DFT results

At the r2SCAN+rVV10 with HSE06 band edges level, SrS2(112) covered by WSe2(0001) shows a valence band offset Ev(WSe2) − Ev(SrS2) of -0.541 eV and a conduction band offset Ec(WSe2) − Ec(SrS2) of -1.50 eV. According to r2SCAN+rVV10 with HSE06 band edges, Fe2O3(10-11) covered by Sr2Si(100) has a valence band offset Ev(Sr2Si) − Ev(Fe2O3) of 2.34 eV and a conduction band offset Ec(Sr2Si) − Ec(Fe2O3) of -0.307 eV.